[r2SCAN meta-GGA] C in Fd-3m, O on C's site next to S on C's site, charge +1, Cs symmetry: mean separation of the defect's oxygen atom from 2 neighbouring carbon atoms = 1.392 Å, mean separation of the defect's sulfur atom from 3 neighbouring carbon atoms = 1.690 Å, total spin magnetic moment = 1 μB